DFT results

Calculations on a Ta atom (in C6H19N3OTa; bonded to O and 3 N, and to 2 O of the surface) of the adsorbed product of the step O-Ta(NMe2)4* + H2O → O-Ta(NMe2)3(OH)* + HNMe2 (earlier: Ta(NMe2)5 binds at O-H and loses NMe2 as HNMe2) on InGaZnO$_{4}$ (amorphous, 6.9 surface OH per nm²) (surface coverage 0.86 nm⁻²) with PBEsol ΔSCF on r²SCAN+rVV10 geometries (remark: not checked against measurements; one small patch, and a learned potential made the glass; the surface is metastable, as it has a lower form; the product may have lower forms; less sure for a transition metal in a compound) yield a core-level Ta 4f7/2 binding-energy shift (relative to Ta bonded to 5 N in gaseous Ta(NMe2)5) of 0.67 eV.
With PBEsol on HSE06 geometries, we obtain for strontium on the hafnium site complexed with a hydrogen interstitial defect in monoclinic hafnium oxide (P2$_{1}$/c) (charge 0, spin 1/2, about C1 symmetry, nucleus: O with 2 Hf at 2.03 to 2.10 Å, 1 O at 2.08 Å and 1 Sr at 2.36 Å, with the most spin) (remark: this charge is never the stable one) an isotropic ¹⁷O hyperfine coupling a of -36.8 MHz, an axial ¹⁷O hyperfine coupling b (A∥ = a + 2b) of -75.9 MHz, a quadrupole coupling eQVzz/h of ¹⁷O of -7.17 MHz and a net spin on the atom (in its Voronoi cell) of 0.480 electrons.
With DFT-HSE06, we obtain for hafnium on the lanthanum site complexed with a vacancy on the oxygen sublattice in hexagonal lanthanum oxide (P$\bar{3}$m1) (charge -2, spin 3/2, on the O site with 4 La at a mean 2.39 Å, about C3v symmetry, nucleus: Hf with 3 O at 2.02 Å, part of the defect, 3.41 Å from the atom with the most spin) (remark: hardly checked against measurements for such a metal; the ground state is unsure; the isotropic part lacks core polarization) a principal ¹⁷⁷Hf hyperfine value (smallest in size) of -83.0 MHz, a principal ¹⁷⁷Hf hyperfine value (middle in size) of -87.8 MHz and a principal ¹⁷⁷Hf hyperfine value (largest in size) of -87.8 MHz.
Calculations on the reaction ZrI4* → Zr vacancy + ZrI4(g) at a top Zr atom (originally bonded to 6 F) on β-ZrF4(-111) (1.80 nm² cell) with rev-vdW-DF2//r²SCAN+rVV10 (remark: not checked against measurements) yield a desorption energy of the etch product of 0.44 eV.